First-principles data

| Crystal | Space group | Functional | Result |
|---|---|---|---|
| C5Fe11Mo6 | No. 12 | DFT (r2SCAN) | Mo 4d projected DOS at the Fermi level (states/eV per Mo atom) 0.75; Fe 3d projected DOS at the Fermi level (states/eV per Fe atom) 0.59; C 2p projected DOS at the Fermi level (states/eV per C atom) 0.13 |
| CaCoF6Zn | No. 163 | r²SCAN+U shifted to the HSE06 gap | n∞ 1.48; electronic contribution to the dielectric constant 2.19; refractive index at a wavelength of 589 nm 1.49; optical anisotropy Δn in the long-wavelength limit 0.020; optical anisotropy Δn (589 nm) 0.021; Vd 82 |
| antifluorite Li2Te | Fm-3m | DFT (r2SCAN) | Pugh ratio (K/G) 1.34; longitudinal sound velocity 3.96 km s⁻¹; transverse acoustic velocity 2.42 km s⁻¹; average sound speed v_avg 2.67 km s⁻¹; TD 280 K; κph,min 0.60 W m-1 K-1 |
| Ba2MoO5 | No. 1 | DFT (r2SCAN) | second-order elastic constant C11 63.6 GPa; second-order elastic constant C12 37.4 GPa; second-order elastic constant C13 27.6 GPa; second-order elastic constant C22 58.1 GPa; second-order elastic constant C23 35.8 GPa; second-order elastic constant C33 62.5 GPa |